First-principles data

Within RPBE//rev-vdW-DF2, an adlayer of NH2 on Ru(10-15) (1.35 nm² cell) is found to have an average formation energy per adsorbate with respect to NH3 and H2 gases, 13.3 adsorbates/nm² of 0.30 eV and an average formation energy per adsorbate with respect to NH3 and H2 gases, 14.8 adsorbates/nm² of 0.49 eV.